First-principles data

F at a subsurface interstitial site of the Ni/Si-terminated NiSi(010) surface, lattice parameters ordered b < a < c, 1.7 atoms nm⁻² F, minimum-energy site at most 2.15 Å deep by rev-vdW-DF2 (remark: metastable, as a structure with a displaced host atom lies lower) => height h of F above the top atoms of the bare surface -2.14 angstrom, r(F–nearest Si) 1.73 angstrom, r(F–nearest Ni) 2.11 angstrom, AIM atomic charge q_F -0.89 e